DFT results

Q: What does HSE06 give for ordered In₀.₅Al₀.₅O (R3̄m)?
A: The calculated energy gap between occupied and unoccupied states is 0.085 eV.

Task: estimate the r²SCAN+SOC result for the (100) MoW₆ surface (Fmmm) (t_film = 7.9 Å).
Answer: surface energy 4.11 J/m²

Q: What does PET-OMat-S (machine-learned potential) give for ordered Nb₂Mn₃Si₀.₅Ge₀.₅ (P3̄m1)?
A: The GH is 79.26 GPa, the Young's modulus (Voigt–Reuss–Hill average) is 203.7 GPa, the ω_max(Γ) of the simulation cell is 408.7 cm^-1, the ΔH_mix relative to Nb₂Mn₃Ge (P63/mmc) and Nb₂Mn₃Si (P63/mmc) is 0.514 meV atom⁻¹, the Voigt-Reuss-Hill Poisson ratio ν_VRH is 0.285 and the isotropic aggregate VP is 5.686 km s⁻¹.

Q: What does r²SCAN+rVV10 give for Co3Ni3Cu4 (P3m1)?
A: The density of states N(E) averaged over approximately EF ± 0.4 eV is 0.702 states/eV per atom, the degree of spin polarisation around EF is -54.41 % and the maximum site-projected spin moment is 1.975 μ_B.

Task: estimate the AM05 result for the (110) ordered RuGe₀.₂Si₀.₈ surface (P4/mmm) (t_film = 8.3 Å).
Answer: density of states N(E) averaged over approximately EF ± 0.2 eV 0.433 states/eV per atom

Q: What does PBEsol give for substitutional Co on the Pb site (site 1 of 2) in Pb₃O₄ (lead tetroxide) (Pbam) (1 in every 12 substituted)?
A: The total magnetic moment per cell is 0.996 μ_B and the maximum site-projected spin moment is 0.672 μ_B.

Q: What does r²SCAN+D3(BJ) give for a neutral vacant In site (site 3 of 5) in GaIn₅P₄Sb₂ (P3m1) (calculated in a cell of 36 atoms) (remark: doubtful)?
A: The total magnetic moment per cell is 0.333 μ_B and the maximum site-projected spin moment is 0.037 μ_B.

Q: What does PBEsol give for the (001) SnRh₂ surface (Pnma) (t_film = 4.0 Å)?
A: The density of states N(E) averaged over approximately EF ± 0.2 eV is 1.534 states/eV per atom.

Task: estimate the SOGGA result for MgCa₃N (Pm3̄m).
Answer: density of states N(E) averaged over approximately EF ± 0.4 eV 0.689 states/eV per atom

Task: estimate the HSE06 result for the (010) ordered BeHg₀.₅Zn₀.₅Se₂ surface (Cm) (t_film = 3.9 Å).
Answer: electron affinity (EA) 3.19 eV

Q: What does SCAN give for the (001) surface of Al2Ge2O7 (C2/c) (13.7 Å film)?
A: The calculated energy band gap is 4.01 eV.

Task: estimate the HSE12s result for substitutional Ga on the In site (site 3 of 3) in SnIn₈Ca₂ (Cmmm) (1 in every 24 substituted).
Answer: density of states N(E) averaged over approximately EF ± 0.4 eV 0.431 states/eV per atom

Q: What does r2SCAN give for Mg₂La₃Sr (P4/mmm)?
A: The density of states N(E) averaged over approximately EF ± 0.4 eV is 1.135 states/eV per atom.

Task: estimate the HISS result for the (112̄0) VTi₂ZrN₄ surface (R3̄m) (t_film = 4.5 Å) (remark: doubtful: it includes the strain energy of another functional's geometry).
Answer: surface energy 2.81 J/m²

Task: estimate the GW (G0W0 from PBEsol) result for LaTl5S4 (C2/m).
Answer: calculated direct gap Eg,dir 2.080 eV

Q: What does r2SCAN give for the (110) PdLiH surface (P4/mmm) (t_film = 9.7 Å)?
A: The density of states N(E) averaged over approximately EF ± 0.2 eV is 0.181 states/eV per atom.

Task: estimate the r2SCAN result for the (112̄0) ordered Ti₂Ga₀.₅Al₀.₅N surface (P6̄m2) (t_film = 5.9 Å).
Answer: electron work function 3.25 eV

Task: estimate the HSE06 result for substitutional Sb on the Si site in Ni₂LiSi (Fm3̄m) (1 in every 8 substituted).
Answer: substitution energy E_sub 0.75 eV

Task: estimate the r2SCAN result for the (101) Al₃ZnCo₂ surface (P4/mmm) (t_film = 8.2 Å) (remark: doubtful: it includes the strain energy of another functional's geometry).
Answer: surface energy 2.04 J/m²

Q: What does PBEsol give for substitutional Zn on the Sn site (site 1 of 2) in Sn₃Ag₁₂Au (Amm2) (1 in every 6 substituted)?
A: The density of states N(E) averaged over approximately EF ± 0.4 eV is 0.295 states/eV per atom.

Q: What does PBEsol+DMFT give for L12 Pd₃Fe (Pm3̄m)?
A: The max. long-lived d moment (PM state) is 2.987 μ_B and the instantaneous d-shell moment (maximum over sites) is 3.098 μ_B.

Q: What does r2SCAN give for a neutral Al vacancy (next to 8 Al, 2 Cu and 2 Ti) in TiAgCuAl9 (P4mm) (24-atom cell)?
A: The mean outward relaxation of the nearest neighbours around the defect is -0.048 Å and the largest displacement magnitude among host-lattice atoms is 0.180 Å.

Q: What does LDA give for the (001) Bi₂NiO₆ surface (P4₂/mnm) (t_film = 14.7 Å)?
A: The electron work function is 5.35 eV.

Task: estimate the r2SCAN result for Bi₃Se₃O (P6₃/m).
Answer: formation enthalpy -0.52 eV per atom

Task: estimate the WC result for a (100) thin film of Sn₄Rh₃ (~12 Å thick, outermost Rh replaced by Ni).
Answer: electron work function 3.85 eV

Q: What does r2SCAN give for substitutional Au on the Cd site in CdCuAgSiTe₄ (I4̄) (1 in every 5 substituted)?
A: The calculated widest gap in the density of states around EF is 0.549 eV and the calculated energy gap between occupied and unoccupied states is 0.000 eV.

Q: What does SG4 give for Ga₂ZnPt₃Zr₃ (Amm2) (remark: doubtful: it includes the strain energy of another functional's geometry)?
A: The ΔH_mix relative to ZrPtGa (P6̄2m) and ZrPtZn (P6̄2m) is -5.049 meV atom⁻¹.

Task: estimate the SOGGA result for a neutral N interstitial defect in Zn₈CuHf₃ (Cm) (calculated in a cell of 36 atoms).
Answer: density of states N(E) averaged over approximately EF ± 0.4 eV 0.520 states/eV per atom

Task: estimate the WC result for Zn₃GeTe₂F₆ (C2).
Answer: calculated widest gap in the density of states around EF 1.749 eV and calculated energy gap between occupied and unoccupied states 1.749 eV

Q: What does HISS give for the (110) GaNbHf₂ surface (P4/mmm) (t_film = 12.1 Å)?
A: The calculated energy band gap is 0.00 eV.

Task: estimate the PET-MAD-S 1.6 (machine-learned potential) result for the (100) surface of MgCdZn3Te5 (Imm2) (4.4 Å film).
Answer: surface energy 0.29 J/m²

Q: What does MACE-MPA-0 (machine-learned potential) give for Mo₅Ta₂ (R3̄m)?
A: The volume per atom is 16.3 Å³/atom.